At the GGA-PBEsol level, Cd$_6$BeTe$_7$ in R3m, No. 160 shows a formation energy of -0.32 eV/atom. At the GGA-PBEsol level, VW3O8 in Immm (-1.2% uniaxial strain along [001]) (remark: doubtful: the cell isn't fully relaxed) shows a magnetic moment of 0.00 μB/atom.